First-principles data

With DFT (r2SCAN), we obtain for a Zn atom (bonded to 5 O; 3.63 Å from the defect) at an O vacancy holding one H (charge +1; as H on metal; the missing O was bonded to 3 In and 1 Ga; nearest metals In at 2.1 Å, In at 2.2 Å, Ga at 2.3 Å, In at 2.3 Å and Ga at 3.3 Å) in InGaZnO4 in the amorphous phase (remark: not checked against measurements; a learned potential made the glass; without the cell's charged background, about 0.2 eV higher per unit of positive charge; with the core hole its sign may differ) a ΔEB(Zn 1s, initial state) with respect to the pristine-film Zn average of 0.10 eV and an initial-state chemical shift of the Zn 1s XPS binding energy from the same atom's defect-free value of 0.17 eV.